First-principles data

Compound & Space group & Case & Method & Remark & Formation energy [eV] \\
\hline
RaAs2O6 & P-31m & neutral As vacancy, 27-atom cell, from the pure elements & OFR2 & - & 10.8 \\
Hf6Fe5Ni & Immm & neutral Fe vacancy (site 2 of 3), 24-atom cell, from the pure elements & DFT-PBEsol & - & 1.1 \\
FeCoNi₂ & P4/mmm & neutral Fe(Ni), 32 atoms per supercell, pure elements as reference & PET-OMat-S (machine-learned potential) & - & 0.3 \\
NiAsS & P213 & neutral Ni-on-As antisite, 24-atom cell, from the pure elements & DFT-HSE06 & doubtful: it includes the strain energy of another functional's geometry & -1.4 \\
Sc₄Pd₃Zn & P4/mmm & neutral v(Sc) (next to 8 Pd and 6 Sc), 32 atoms per supercell, pure elements as reference & DFT-r2SCAN & - & 2.4 \\
GaAl₆As₇ & I4̄m2 & neutral v(As) (site 1 of 4), 28 atoms per supercell, pure elements as reference & DFT (LDA) & doubtful: it includes the strain energy of another functional's geometry & 3.4 \\
ordered PbS₀.₇₅Se₀.₂₅ & P2/m & neutral v(S) (site 1 of 3), 32 atoms per supercell, pure elements as reference & MACE-MPA-0 (machine-learned potential) & doubtful: it includes the strain energy of another functional's geometry & 2.0 \\
Ba2SiSSe3 & P21/m & neutral Se vacancy (site 2 of 2), 28-atom cell, from the pure elements & DFT-r2SCAN & - & 2.6 \\
Ti₃VC₂N₂ & Cm & neutral Va(N) (next to 5 Ti and 1 V), 32 atoms per supercell, pure elements as reference & DFT-r2SCAN & - & 2.5 \\
Zr₇C₃N₄ & Cm & neutral v(Zr) (site 1 of 7), 42 atoms per supercell, pure elements as reference & PET-OMat-S (machine-learned potential) & - & 5.6 \\
Sn3GeSi & Cm & neutral Sn vacancy (site 3 of 6), 30-atom cell, from the pure elements & DFT-r2SCAN & doubtful & 2.6 \\
HfTi₄C₂N₃ & C2/m & neutral v(N) (next to 2 Hf and 4 Ti), 30 atoms per supercell, pure elements as reference & r2SCAN+SOC & doubtful: it includes the strain energy of another functional's geometry & 3.2 \\
Ge10Si5C & P1 & neutral Ge vacancy (site 10 of 10), 32-atom cell, from the pure elements & DFT (LDA) & doubtful: it includes the strain energy of another functional's geometry & 2.4 \\
SrAu3Sn2 & P-1 & neutral Sn vacancy (8-fold site), 24-atom cell, from the pure elements & DFT-r2SCAN & - & 1.1 \\
Ta₅MoN₆ & P6̄ & neutral Mo(Ta) (site 3 of 4), 36 atoms per supercell, pure elements as reference & DFT-PBEsol & - & 2.3 \\
ordered In₀.₃₇₅Ga₀.₅Al₀.₁₂₅Sb & Cm & neutral Sb(In) (site 1 of 3), 48 atoms per supercell, pure elements as reference & PET-OMat-S+D3(BJ) (machine-learned potential) & - & 1.3 \\
BaAg₆In₆ & C2/m & neutral v(In) (site 2 of 3), 26 atoms per supercell, pure elements as reference & PET-OMAD-S (machine-learned potential) & - & 1.2 \\
Sn₄Bi₂P & R3̄m & neutral Snᵢ, 28 atoms per supercell, pure elements as reference & vdW-DF-C09 & doubtful: it includes the strain energy of another functional's geometry & 1.0 \\
Ra₂MgSb₂ & Ibam & neutral v(Sb), 30 atoms per supercell, pure elements as reference & PET-MAD-S 1.6 (machine-learned potential) & - & 3.4 \\
Sr2ZrAlO6 & Fm-3m & neutral Sr-on-Zr antisite, 40-atom cell, from the pure elements & r2SCAN+SOC & - & 10.1 \\
Hf6RhSn2 & P-62m & neutral Sn-on-Hf antisite (13-fold site), 27-atom cell, from the pure elements & AM05 & doubtful: it includes the strain energy of another functional's geometry & 1.0 \\
Sc₂HfB₆ & P6/mmm & neutral v(Sc), 27 atoms per supercell, pure elements as reference & AM05 & doubtful: it includes the strain energy of another functional's geometry & 5.7 \\
BeHg₃Te₄ & P4̄3m & neutral v(Be), 32 atoms per supercell, pure elements as reference & PET-OMat-S (machine-learned potential) & - & 1.2 \\
In₃Al₄AsSb₆ & R3m & neutral v(In) (next to 1 As and 3 Sb), 42 atoms per supercell, pure elements as reference & r2SCAN+D3(BJ) & doubtful: it includes the strain energy of another functional's geometry & 2.5 \\